Simulation summary

Sn2Zn2C3 (No. 160); PBEsol; density: 6.689 g/cm³; mean distance to the nearest neighbour: 2.104 Å; lattice constant a: 3.530 Å; lattice constant c: 27.90 Å; mean distance from the Zn site to its first shell of neighbours: 2.181 Å
C15 Laves phase BaPd2 (Fd-3m), +0.8% biaxial strain in the (001) plane; PBEsol; energy relative to the unstrained cell: 0.657 meV/atom; mean in-plane stress, positive in tension: 0.759 GPa